{"formula": "amorphous SiO2 with 4.1 OH per nm²", "case": "band of the rock of CH3 bonded to C (mixed with the rock of CH3 bonded to N; C-C stretch of CH3 bonded to C; the highest in wavenumber of 3 such; 3 modes per cell) at the reacting site before the step O-H* + O-Hf(NEtMe)3* → (O)2Hf(NEtMe)2* + HNEtMe (earlier: Hf(NEtMe)4 binds at O-H and loses NEtMe as HNEtMe), 1.5 nm² cell", "xc": "PBEsol", "remark": "such values missed their lab check in r2SCAN+rVV10; one small patch, and a learned potential made the glass", "harmonic wavenumber (intensity-weighted mean) [cm-1]": 1046}